Computed values

Q: What does r²SCAN give for an O atom (bonded to 2 In and 2 Zn; 3.59 Å from the defect) at interstitial H (charge -1; as a hydroxyl; nearest metals Zn at 2.3 Å, Zn at 2.5 Å, In at 2.6 Å, In at 2.6 Å and Ga at 3.0 Å) in amorphous phase of InGaZnO4 (3 K/ps quench) (remark: such values missed their lab check; a learned potential made the glass; it may ionize in a larger cell; metals trap two of the electrons, and in HSE06 such forms are almost never as stable as charge +1)?
A: The oxygen-17 quadrupolar coupling C_Q is -3.22 MHz and the quadrupolar asymmetry parameter ηQ is 0.59.